Within LDA, the (001) surface of Y2Te3 (space group Fddd) (19.3 Å film) is found to have an electron affinity of 4.43 eV.

Within PBEsol, BaSr3IrS6 (space group R-3c) is found to have a volume of 23.8 Å³/atom.

ordered Hf0.75Zr1.25O (space group Imm2, #44) was studied in r²SCAN, where its density equals 9.244 g/cm³, its mean distance to the nearest neighbour equals 2.193 Å, its lattice constant a equals 6.554 Å, its lattice constant b equals 7.661 Å, its lattice constant c equals 7.552 Å and its mean distance from Zr to its 3 nearest neighbours equals 2.274 Å.

Within PBEsol, monoclinic La2CoMnO6(010) (8.1 Å slab) is found to have a work function of 4.59 eV.

The neutral point defect Cr_Si in Nb2Cr3Si (space group R-3m, #166) (cell size N_atoms = 24) was studied in r²SCAN, where its mean outward shift of the defect site's first shell of neighbours equals -0.016 Å and its largest shift of a host atom equals 0.022 Å.

Vanadium substituting for molybdenum in La2MoO6 (space group P2_1/c, #14) (1 out of 4) was studied in r²SCAN, where its lattice constant a equals 5.545 Å, its lattice constant b equals 6.285 Å, its lattice constant c equals 9.035 Å, its mean distance from the doped site to its 6 nearest neighbours equals 1.867 Å and its change in volume per atom equals -1.276 %.

Pu2ZnGa3 (space group R-3m, #166) was studied in r²SCAN, where its formation energy equals -0.53 eV/atom.

The point defect Lu_Sc in ScCu6Si2 (space group P4/mmm, #123) (1 out of 4) was studied in PET-OMat-S (machine-learned potential), where its substitution energy equals -0.18 eV.